## RbI2Br in Cm
r2SCAN+rVV10 results
distance to the next valence band: 0.20 eV

## K2Ti(OH)6 in R-3, #148
r2SCAN+rVV10 results
distance to the next valence band: 0.31 eV

## SrMg2MoN4 in Pmn21, #31
DFT-r2SCAN results
distance to the next valence band: 0.00 eV

## AuAsOS in P21, #4
DFT-r2SCAN results
distance to the next valence band: 0.34 eV

## KSi2O3N in P6322, #182
DFT-r2SCAN results
distance to the next valence band: 0.09 eV

## Li6ZnF8 in Fm-3m
DFT-r2SCAN results
distance to the next valence band: 0.00 eV

## YSnF7 in P21, #4
DFT-r2SCAN results
distance to the next valence band: 0.00 eV

## KBePaS4 in P21/m, #11
DFT-r2SCAN results
distance to the next valence band: 0.57 eV

## SrSnO3 in P21/m, #11
DFT-r2SCAN results
distance to the next valence band: 0.00 eV

## C12H30N8O6Pt in P-1, #2
r2SCAN+rVV10 results
distance to the next valence band: 0.61 eV

## Tl2HgSiSe4 in I-42m, #121
r2SCAN+rVV10 results
distance to the next valence band: 0.47 eV

## C10H13N3O6 in P1, #1
r2SCAN+rVV10 results
distance to the next valence band: 0.09 eV

## Ba3(BO3)2 in R-3c, #167
DFT-r2SCAN results
distance to the next valence band: 0.00 eV

## antiperovskite Mg3PN
DFT-r2SCAN results
distance to the next valence band: 0.00 eV

## C5H6N3Br in P-1, #2
r2SCAN+rVV10 results
distance to the next valence band: 0.02 eV

## Cs3Ca2I2Br5 in I4/mmm
r2SCAN+rVV10 results
distance to the next valence band: 0.00 eV

## La3Ge6N11 in P4bm, #100
DFT-r2SCAN results
distance to the next valence band: 0.00 eV

## C13H16BNO2 in C2/c, #15
r2SCAN+rVV10 results
distance to the next valence band: 0.00 eV

## CsGeTaS5 in P-1
r2SCAN+rVV10 results
distance to the next valence band: 0.03 eV

## Rb3SF in P4/mbm, #127
r2SCAN+rVV10 results
distance to the next valence band: 0.00 eV

## Cu2MgSnTe4 in I-42m, #121
r2SCAN+rVV10 results
distance to the next valence band: 0.00 eV

## La2B8O15 in P2/c
DFT-r2SCAN results
distance to the next valence band: 0.13 eV

## Sr6N3ClF2 in P-3m1, #164
DFT-r2SCAN results
distance to the next valence band: 0.00 eV

## C3H5N5O in P21/c, #14
r2SCAN+rVV10 results
distance to the next valence band: 0.00 eV